## M-phase (P21/c) Hf0.5Zr0.5O2 (010) film with 6 layers of metal ions and vacuum on both sides, alternating Hf and Zr planes, bare surfaces
HSE06 on r2SCAN+rVV10 geometries results
remark: not checked against measurements; the k-mesh can miss a band edge
electron affinity from the bulk CBM, averaged over both surfaces: 3.56 eV

## one Cu atom on free-standing pristine monolayer 1H-MoS2, at 4% biaxial tension, as-landed position, N_sheet = 81 with PBC
HSE06+rVV10 on r2SCAN+rVV10 geometries results
remark: the spin state depends on the k-mesh
HOMO level, with the atom-side vacuum level as zero: -5.06 eV
LUMO energy relative to the vacuum level on the atom's side: -4.72 eV

## amorphous In-Ga-Zn-O (In:Ga:Zn = 1:2:1), Ga atom (bonded to 5 O; 3.75 Å from the defect) at an O vacancy holding one H (charge -1; as H on metal; the missing O was bonded to 1 In, 1 Ga and 1 Zn; nearest metals Ga at 1.7 Å, In at 2.1 Å, Zn at 2.5 Å, Ga at 2.9 Å and Ga at 3.1 Å)
LAK on r2SCAN geometries results
remark: such values missed their lab check; a learned potential made the glass; it may ionize in a larger cell; metals trap two of the electrons, and in HSE06 such forms are almost never as stable as charge +1
⁷¹Ga C_Q: 7.2 MHz

## single Sc atom on freestanding 1H-TaS2 monolayer with an S divacancy formed by removing the top and bottom S atoms of one column, as-landed position, N_sheet = 46 with PBC
rev-vdW-DF2 results
vacuum level on the atom's side minus Fermi level: 5.16 eV

## Ru (space group P6_3/mmc), substitutional Rh impurity
DFT (r2SCAN) results
ΔV_rel, 216-site supercell: 0.2 Å³
separation between the defect atom and its nearest Ru neighbour: 2.65 angstrom
Q_Bader(Rh), defect atom: -0.23 e

## gaseous SnMe3(CF3), name: trimethyl(trifluoromethyl)tin
PBE0-D3(BJ)//ωB97X-D3(BJ) results
remark: not checked against measurements; the ion is at best metastable; a dipole-bound anion wouldn't show in this basis
adiabatic electron affinity Eea: -0.09 eV

## Σ43 (335)[1-10] symmetric tilt grain boundary in rock-salt HfN
DFT (r2SCAN) results
radius of the largest empty sphere, measured to the nearest atom center: 2.23 angstrom

## Ga2O3 in the amorphous state, O atom (bonded to 3 Ga at 1.81 to 1.97 Å), defect-free, melt-quenched sample 3
HSE06 on r2SCAN geometries results
remark: such values missed their lab check; a learned potential made the glass
oxygen-17 quadrupolar coupling C_Q: 5.52 MHz